Calculated properties

MS-PBEl predicts that the (110) surface of ZrRhCuIn [F-43m] (11.3 Å film) has a WF of 3.9 eV.